DFT results

formula & space group & case & functional & remark & result \\
\hline
one Re atom on suspended single-layer 1H-NbS$_2$ with two vertically aligned S vacancies, one per face & - & - & r2SCAN+rVV10 on rev-vdW-DF2 geometries & this method missed its lab check; noisy, as this method makes the sheet falsely magnetic & adsorption energy at the most stable site, relative to the isolated atom (positive = bound) 6.55 eV; energy at the top of the pass-through barrier, relative to the atom far from the sheet -4.23 eV; energy relative to an adatom on the pristine sheet at its deepest site -0.57 eV; relative energy of the pass-through transition state (zero: adatom on pristine sheet) 1.74 eV \\
cubic RuAl & Pm$\bar{3}$m & pair of C atoms occupying interstitial sites, CsCl prototype, 108 atoms in the defect-free supercell & PBEsol on rescaled r2SCAN geometries & not checked against measurements & E$_b$ of the most stable configuration found (E$_b$ > 0 for attraction) -0.045 eV \\